With r2SCAN+rVV10, we obtain for a-SiC (atomic ratio Si:C = 34:66, density 2.610 g/cm³) (remark: a learned potential made the glass) a Young's modulus of 245 GPa, a mean number of nearest neighbours of 3.63, an average distance between bonded atoms of 1.796 Å, a formation energy E_f of 0.440 eV atom⁻¹ and a hydrostatic stress (compression positive) of -1.1 GPa.

With r2SCAN+rVV10, we obtain for a-Ge-Se-S-Ga (28 at.% Se, 19 at.% S and 8 at.% Ga, balance Ge) (remark: a learned potential made the glass) a mass density of 4.447 g/cm^3, a Young's modulus of 39.3 GPa, a mean number of nearest neighbours of 3.12, an average distance between bonded atoms of 2.439 Å and a formation energy E_f of -0.198 eV atom⁻¹.

With r2SCAN+rVV10, we obtain for a-SiAlON (34 at.% Si, 4.2 at.% Al, 37.1 at.% O and 24.7 at.% N) (remark: a learned potential made the glass) a mass density of 2.684 g/cm^3, a Young's modulus of 145 GPa, a cation coordination number (mean) of 4.01, an average distance between bonded atoms of 1.696 Å and a formation energy E_f of -2.12 eV atom⁻¹.

With r²SCAN, we obtain for a-SiZrON (30.4 at.% Si, 8.6 at.% Zr, 27.5 at.% O and 33.6 at.% N) (remark: a learned potential made the glass) a low-frequency dielectric constant of 9.39.

Calculations on a-SiBON (24.5 at.% Si, 15 at.% B, 38.1 at.% O and 22.4 at.% N) with r²SCAN (remark: a learned potential made the glass) yield a low-frequency dielectric constant of 5.10.

Calculations on amorphous Si22In13Te42Se23 with r²SCAN (remark: a learned potential made the glass) yield a low-frequency dielectric constant of 11.1.

With r2SCAN+rVV10, we obtain for amorphous Al59Sr31Si10 oxide (remark: a learned potential made the glass) a mass density of 3.405 g/cm^3, a Young's modulus of 85.8 GPa, a cation coordination number (mean) of 4.93, an average distance between bonded atoms of 2.120 Å and a formation energy E_f of -3.25 eV atom⁻¹.

With r2SCAN+rVV10, we obtain for amorphous tin magnesium germanium oxide (Mg/(Sn+Mg+Ge) = 0.24, Ge/(Sn+Mg+Ge) = 0.16) (remark: a learned potential made the glass) a mass density of 5.670 g/cm^3, a Young's modulus of 122 GPa, a cation coordination number (mean) of 5.48, an average distance between bonded atoms of 2.024 Å and a formation energy E_f of -1.96 eV atom⁻¹.

With r2SCAN with HSE06's shift, we obtain for amorphous zirconium tantalum lutetium oxide (Ta/(Zr+Ta+Lu) = 0.4, Lu/(Zr+Ta+Lu) = 0.07) (remark: a learned potential made the glass) a computed optical band gap Eg from the Tauc plot of 4.80 eV and a refractive index at a wavelength of 633 nm of 2.163.

Calculations on a-Te-Ge-As-Se (31 at.% Ge, 27 at.% As and 7.6 at.% Se, balance Te) with r2SCAN+D3 (remark: a learned potential made the glass) yield an energy of formation of 0.0573 eV atom⁻¹.

With r2SCAN+D3, we obtain for a-Ge-Te-Se-Ga (32.9 at.% Te, 20.1 at.% Se and 7 at.% Ga, balance Ge) (remark: a learned potential made the glass) an energy of formation of -0.0786 eV atom⁻¹.

With r2SCAN+rVV10, we obtain for amorphous aluminum hafnium lanthanum oxide (Hf/(Al+Hf+La) = 0.34, La/(Al+Hf+La) = 0.26) (remark: a learned potential made the glass) a mass density of 6.396 g/cm^3, a Young's modulus of 117 GPa, a cation coordination number (mean) of 5.77, an average distance between bonded atoms of 2.143 Å and a formation energy E_f of -3.55 eV atom⁻¹.

With a learned potential, we obtain for amorphous As33Sb21S46 a mass density of 3.831 g/cm^3, a number density n of 35.47 atoms/nm³ and a mean number of nearest neighbours per atom of 2.567.

Calculations on a-IGTO (Sn:In:Ga = 50:37:13) with r2SCAN+rVV10 (remark: a learned potential made the glass) yield a mass density of 6.574 g/cm^3, a Young's modulus of 118 GPa, a cation coordination number (mean) of 5.69, an average distance between bonded atoms of 2.084 Å and a formation energy E_f of -1.80 eV atom⁻¹.

Calculations on amorphous In37Si28Zn27Hf8 oxide with r2SCAN with HSE06's shift (remark: a learned potential made the glass) yield a computed optical band gap Eg from the Tauc plot of 3.28 eV and a refractive index at a wavelength of 633 nm of 1.881.

With r²SCAN, we obtain for amorphous hafnium tantalum oxide (Ta/(Hf+Ta) = 0.46) (remark: a learned potential made the glass) a low-frequency dielectric constant of 20.1.